DFT results

According to r2SCAN+rVV10 + harmonic transition-state theory on rescaled rev-vdW-DF2 geometries and vibrations, B out-diffusion at the Rh(100) surface (1.7 B atoms/nm², from the lowest-energy site at a depth of 2.15–4.3 Å to the lowest-energy site within 2.15 Å below the surface) (remark: not checked against measurements) has a decimal logarithm of the rate constant k in reciprocal seconds at 200 °C of -7.0, a decimal logarithm of the rate constant k in reciprocal seconds at 300 °C of -3.4 and a decimal logarithm of the rate constant k in reciprocal seconds at 400 °C of -0.9.